Q: What does r2SCAN+U give for cesium chromium fluoride (CsCrF4) in P-1, #2?
A: The maximum atomic magnetic moment μ_max is 2.34 μ_B, the spontaneous magnetization is 0.33 T and the energy of the lowest non-ferromagnetic order relative to the ferromagnetic state is 0.0 meV per magnetic atom.